DFT results

- MoN (molybdenum mononitride) (space group No. 194), (10-10) facet, 12.3 Å thick: GGA-PBEsol surface energy 2.32 J/m²
- Ga3Al2As3Sb2 (space group I-4m2), (100) surface, 4.2 Å film: SCAN (remark: doubtful: it includes the strain energy of another functional's geometry) surface energy 0.55 J/m²
- ordered RuGe0.5Si0.5 (space group No. 4), (001) facet, 9.7 Å thick: DFT-LDA (remark: doubtful: it includes the strain energy of another functional's geometry) surface energy 2.60 J/m²
- Mo2TaW (space group No. 35), (010) facet, 6.8 Å thick: EAM (force field) surface energy 2.22 J/m²
- 3C-elemental silver, (110) facet, 5.7 Å thick: SCC-DFTB (tight binding) surface energy 1.19 J/m²; vs expt.: Ag (Fm-3m): mean surface energy = 1.13 J/m² (solid-vapor interface)
- ordered Mg0.8Zn0.2O (space group No. 12), (100) facet, 8.6 Å thick: rigid-ion Morse (force field) surface energy 2.87 J/m²
- CoGeIrSi (space group No. 4), (100) facet, 18.8 Å thick: MACE-MPA-0 (machine-learned potential) surface energy 1.24 J/m²
- CaCrO4 (space group I41/amd), (110) surface, 13.0 Å film: r²SCAN+rVV10 (remark: doubtful) surface energy 0.68 J/m²
- chalcopyrite BeSiN2 (space group I-42d), (110) surface, 8.6 Å film: rSCAN (remark: doubtful: it includes the strain energy of another functional's geometry) surface energy 2.66 J/m²
- cubic gallium(III) phosphide, (110) facet, 7.8 Å thick: GGA-PBE surface energy 0.74 J/m²; vs expt.: surface energy = 0.94 J/m² ((110) face, fracture energy, fracture experiments)
- PtPdSi2 (space group Pmc21), (010) surface, 12.1 Å film: rev-vdW-DF2 (remark: doubtful: it includes the strain energy of another functional's geometry) surface energy 2.21 J/m²
- ZrSi2 (zirconium disilicide) (space group No. 63), (001) facet, 7.4 Å thick: DFT-LDA (remark: doubtful: it includes the strain energy of another functional's geometry) surface energy 1.82 J/m²
- Ni3Sn4 (space group No. 12), (001) facet, 5.0 Å thick: GGA-PBE (remark: doubtful: it includes the strain energy of another functional's geometry) surface energy 0.77 J/m²
- GaAlAs2 (space group P3m1), (11-20) surface, 10.0 Å film: GGA-PBE (remark: doubtful: it includes the strain energy of another functional's geometry) surface energy 0.56 J/m²
- HfN3VZr (space group No. 156), (11-20) facet, 4.7 Å thick: PET-OMat-S (machine-learned potential) surface energy 2.34 J/m²
- ordered Hf0.5Zr0.5O2 (space group No. 88), (110) facet, 7.1 Å thick: GGA-PBEsol surface energy 1.14 J/m²
- Ca2CuO2Cl2 (CCOC) (space group No. 139), (100) facet, 3.8 Å thick: PET-OMat-S (machine-learned potential) surface energy 0.54 J/m²
- CoRu (space group No. 166), (11-20) facet, 5.2 Å thick: SevenNet-0 (machine-learned potential) (remark: not the ground state) surface energy 2.74 J/m²
- AuZr2 (space group No. 139), (101) facet, 15.7 Å thick: GGA-PBEsol surface energy 1.94 J/m²
- face-centered cubic palladium, (001) facet, 9.8 Å thick: MEAM (force field) surface energy 1.73 J/m²; vs expt.: Pd (fcc, Fm-3m): mean surface energy = 2.1 J/m²
- In3P2Sb (space group No. 119), (100) facet, 8.6 Å thick: GGA-PBEsol surface energy 0.53 J/m²
- NaSbTe2 (space group No. 156), (11-20) facet, 7.8 Å thick: PET-OMAD-S (machine-learned potential) (remark: doubtful: the cells may differ in a second way, such as a distortion that only some of them made, so their differences needn't come from the stated change) surface energy 0.08 J/m²
- Pt2GeSi (space group Pmc21), (010) surface, 12.0 Å film: GGA-PBE (remark: doubtful: it includes the strain energy of another functional's geometry) surface energy 1.66 J/m²
- Al2AsGaSb2 (space group No. 44), (100) facet, 4.3 Å thick: r²SCAN surface energy 0.52 J/m²
- RuSeTe (space group No. 31), (010) facet, 6.2 Å thick: GGA-PBEsol surface energy 1.18 J/m²
- Al4Ti (space group No. 166), (11-20) facet, 5.9 Å thick: r²SCAN surface energy 1.24 J/m²
- Al2CuNi (space group No. 123), (110) facet, 4.1 Å thick: r²SCAN (remark: doubtful: it includes the strain energy of another functional's geometry) surface energy 1.53 J/m²
- hexagonal diplatinum silicide, (10-10) facet, 5.6 Å thick: GGA-PBEsol surface energy 1.86 J/m²
- Zn2STe (space group R3m), (11-20) surface, 8.1 Å film: GGA-PBE (remark: doubtful: it includes the strain energy of another functional's geometry) surface energy 0.20 J/m²
- AsBGa2Sb2 (space group No. 44), (100) facet, 7.9 Å thick: DFT-LDA surface energy 0.58 J/m²
- SiO2 (silicon dioxide) (space group No. 33), (010) facet, 10.7 Å thick: GGA-PBE surface energy 1.85 J/m²; vs expt.: SiO2 (phase not stated): mean surface energy = 0.2577 J/m² (powder, filler surface in air, sum of dispersion and polar components, gravimetric wetting measurement)
- ordered Na1.5Li1.5Sb (space group No. 156), (11-20) facet, 7.6 Å thick: GGA-PBE surface energy 0.35 J/m²